Calculated properties

According to RPBE//r2SCAN+rVV10, the etch step (*Si)(*SiH)2SiBr + HBr(g) → (*Si)(*SiH)SiBr2 + *SiH2 (HBr breaking the Si-Si chain bond) on hydrogen-terminated silicon (110) with one Si-H bond per top-layer atom (A_cell = 1.25 nm²) (remark: not checked against measurements) has a reactant adsorption energy (negative if bound) of 0.02 eV and a ΔE (separated reactants → product) of 1.72 eV.
At the HSE06-D3(BJ)//r2SCAN+rVV10 with a ωB97M-V cluster correction level, the reaction Ge-O-H* + AlMe3 → Ge-O-AlMe2* + CH4 (next cycle's ligand exchange; following O-H* + GeCl4 → O-GeCl3* + HCl and then O-GeCl3* + H2O → O-GeCl2(OH)* + HCl and then O-GeCl2(OH)* + H2O → O-GeCl(OH)2* + HCl and then O-GeCl(OH)2* + H2O → O-Ge(OH)3* + HCl; the grafted Ge is bonded to one O of the surface) on α-cristobalite SiO2(101) slab with 4.9 single Si–OH groups per square nanometer of surface (A_cell = 1.63 nm²) (remark: not checked against measurements) shows a reactant adsorption energy (negative if bound) of -1.20 eV, a reaction energy after byproduct desorption, relative to the separated reactants of -2.02 eV, a reaction energy from isolated reactants to adsorbed products (before desorption) of -2.30 eV and a ΔE for desorption of the volatile product of 0.29 eV.
At the RPBE//r2SCAN+rVV10 level, the reaction O-Co(C5H5)* + H2O → O-Co(OH)* + CpH (co-reactant's ligand exchange; following O-H* + CoCp2 → O-Co(C5H5)* + CpH; the grafted Co is bonded to one O and two OH of the surface) on hydroxylated α-Al2O3(0001), with 15.3 bridging OH per nm² (1.37 nm² cell) (remark: not checked against measurements; the reference surface isn't in its lowest form; the reference surface relaxed to a lower form; the surface rearranged as it relaxed) shows an adsorption energy before reaction (negative if bound) of -0.24 eV, a net reaction energy including product desorption, from separated reactants to separated products of 0.38 eV, a reaction energy from separated reactants to adsorbed products, before desorption of 0.61 eV and an energy cost of desorbing the gaseous product from the surface of -0.23 eV.